Computed values

r2SCAN+rVV10 predicts that a surface Ti atom (bonded to H and 9 Ti; 0.1 Å below the adsorbate-free surface's top heavy atom) beside reacted HCOOH (split into CHO2 (on Ti) and H (on Ti)) on bare Ti(0001) (coverage 0.84 per nm²) (remark: other products may be lower) has a Ti–H bond length of 1.84 Å, a smallest bonded Ti–Ti distance of 2.73 Å and a maximum bond distance r_max(Ti–Ti) of 3.01 Å.